First-principles data

Crystal; System; Theory; Remark; Al 2p3/2 CLS relative to the substrate component [eV]
amorphous Al₂O₃ with 7.2 F atoms/nm²; "surface Al atom (bonded to F and 4 O, and to O of the adsorbate; 1.7 Å below the adsorbate-free surface's top heavy atom) beside intact adsorbed EtOH, θ = 0.90 nm⁻²"; HSE06 ΔSCF on r2SCAN+rVV10 geometries; "its lab check passed, but had no case like this; one small patch, and a learned potential made the glass; the surface is metastable, as it has a lower form"; 0.69